Simulation summary

crystal & symmetry & case & functional & remark & result \\
\hline
Co & Fm-3m & - & r2SCAN on rescaled PBEsol geometries & not checked against measurements & bulk ballistic conductance per area at 300 K (along [011]) 1.30 ×10¹⁵ S/m² \\
Au & Fm-3m & - & PBEsol + non-self-consistent spin-orbit coupling on rescaled r2SCAN geometries & not checked against measurements & bulk ballistic conductance per area at 300 K (along [1-10]) 0.917 ×10¹⁵ S/m² \\
ruthenium aluminide & Pm-3m & - & RPBE on rescaled r2SCAN geometries & not checked against measurements & bulk ballistic conductance per area at 300 K (along [100]) 1.24 ×10¹⁵ S/m² \\
platinum silicide & Pnma & - & PBEsol + non-self-consistent spin-orbit coupling on rescaled r2SCAN geometries & not checked against measurements & bulk ballistic conductance per area at 300 K (along [010]) 0.407 ×10¹⁵ S/m² \\
ruthenium metal & P63/mmc & - & PBEsol on rescaled r2SCAN geometries & not checked against measurements & bulk ballistic conductance per area at 300 K (along [1-210]) 1.47 ×10¹⁵ S/m² \\
titanium disilicide & Cmcm & - & PBEsol on rescaled r2SCAN geometries & not checked against measurements & bulk ballistic conductance per area at 300 K (along [100]) 0.378 ×10¹⁵ S/m² \\
ruthenium monosilicide & Pm-3m & - & RPBE on rescaled r2SCAN geometries & not checked against measurements & bulk ballistic conductance per area at 300 K (along [1-10]) 0.441 ×10¹⁵ S/m² \\
RhAl & Pm-3m & - & RPBE on rescaled r2SCAN geometries & not checked against measurements & bulk ballistic conductance per area at 300 K (along [10-1]) 0.420 ×10¹⁵ S/m² \\
copper & Fm-3m & - & RPBE on rescaled r2SCAN geometries & not checked against measurements & bulk ballistic conductance per area at 300 K (along [111]) 1.06 ×10¹⁵ S/m² \\
WSi2 & I4/mmm & - & PBEsol on rescaled r2SCAN geometries & not checked against measurements & bulk ballistic conductance per area at 300 K (along [1-1-1]) 0.168 ×10¹⁵ S/m² \\
cobalt aluminide & Pm-3m & - & PBEsol & not checked against measurements & bulk ballistic conductance per area at 300 K (along [10-1]) 0.436 ×10¹⁵ S/m² \\
vanadium disilicide & P6222 & - & PBEsol on rescaled r2SCAN geometries & not checked against measurements & bulk ballistic conductance per area at 300 K (along [0001]) 0.437 ×10¹⁵ S/m² \\
molybdenum phosphide & P-6m2 & - & PBEsol + non-self-consistent spin-orbit coupling on rescaled r2SCAN geometries & not checked against measurements & bulk ballistic conductance per area at 300 K (along [0001]) 0.757 ×10¹⁵ S/m² \\
iridium & Fm-3m & - & RPBE on rescaled r2SCAN geometries & not checked against measurements & bulk ballistic conductance per area at 300 K (along [100]) 2.01 ×10¹⁵ S/m² \\
tantalum mononitride & P-6m2 & - & r²SCAN & not checked against measurements & bulk ballistic conductance per area at 300 K (along [0001]) 0.0236 ×10¹⁵ S/m² \\
tantalum metal & Im-3m & - & r²SCAN & not checked against measurements & bulk ballistic conductance per area at 300 K (along [10-1]) 1.70 ×10¹⁵ S/m² \\
IrAl & Pm-3m & - & RPBE on rescaled r2SCAN geometries & not checked against measurements & bulk ballistic conductance per area at 300 K (along [011]) 0.321 ×10¹⁵ S/m² \\
cobalt monosilicide & P213 & - & PBEsol on rescaled r2SCAN geometries & not checked against measurements & bulk ballistic conductance per area at 300 K (along [10-1]) 0.0761 ×10¹⁵ S/m² \\
aluminum & Fm-3m & - & r²SCAN & not checked against measurements & bulk ballistic conductance per area at 300 K (along [011]) 1.37 ×10¹⁵ S/m² \\
Pt & Fm-3m & - & r2SCAN on rescaled PBEsol geometries & not checked against measurements & bulk ballistic conductance per area at 300 K (along [011]) 2.03 ×10¹⁵ S/m² \\
scandium trialuminide & Pm-3m & - & r²SCAN & not checked against measurements & bulk ballistic conductance per area at 300 K (along [100]) 0.581 ×10¹⁵ S/m² \\
titanium trialuminide & I4/mmm & TiAl3 prototype, Pearson symbol tI8 & r²SCAN & not checked against measurements & bulk ballistic conductance per area at 300 K (along [1-1-1]) 0.516 ×10¹⁵ S/m² \\
NbAs & I41md & - & PBEsol + non-self-consistent spin-orbit coupling on rescaled r2SCAN geometries & not checked against measurements & bulk ballistic conductance per area at 300 K (along [1-10]) 0.0523 ×10¹⁵ S/m² \\
iridium monosilicide & Pnma & - & RPBE on rescaled r2SCAN geometries & not checked against measurements & bulk ballistic conductance per area at 300 K (along [100]) 0.197 ×10¹⁵ S/m² \\
tantalum disilicide & P6222 & - & RPBE on rescaled r2SCAN geometries & not checked against measurements & bulk ballistic conductance per area at 300 K (along [11-20]) 0.370 ×10¹⁵ S/m² \\
tantalum arsenide & I41md & - & RPBE on rescaled r2SCAN geometries & not checked against measurements & bulk ballistic conductance per area at 300 K (along [100]) 0.0405 ×10¹⁵ S/m² \\
PtAl & P213 & - & r²SCAN & not checked against measurements & bulk ballistic conductance per area at 300 K (along [1-10]) 0.196 ×10¹⁵ S/m² \\